1. monoclinic AsBa2Ga2P3Sr (space group Cm): r2SCAN meta-GGA avg. NN distance at the Ga site (4 neighbors) 2.475 Å
2. monoclinic Cs2GaScTe4 (space group C2): r2SCAN meta-GGA avg. NN distance at the Ga site (4 neighbors) 2.647 Å
3. monoclinic GaISe (space group C2/m): HSE06+D3 avg. NN distance at the Ga site (4 neighbors) 2.476 Å
4. monoclinic ordered Al0.25Ga0.75P0.75As0.25 (space group Pm): r2SCAN meta-GGA avg. NN distance at the Ga site (4 neighbors) 2.387 Å
5. AlGa3SbAs3 (space group Pm): r2SCAN meta-GGA avg. NN distance at the Ga site (4 neighbors) 2.514 Å